First-principles data

## Al$_{3}$Nb$_{2}$Ni in P6$_{3}$/mmc, (10-11)-oriented surface, Nb-terminated, with NbAl beneath
r2SCAN results
work function φ: 3.89 eV

## SmTe$_{2}$ in P4/nmm, (001)-oriented surface, Te-terminated, with Sm beneath
r²SCAN+rVV10 results
work function φ: 4.92 eV

## skutterudite Ge$_{3}$Rh$_{2}$Se$_{3}$, (01-12)-oriented surface, Se-terminated, with 2 Ge beneath
r2SCAN results
work function φ: 4.91 eV

## Heusler InMnPd$_{2}$, (110)-oriented surface, InMnPd2-terminated, with InMnPd2 beneath
r2SCAN results
work function φ: 4.43 eV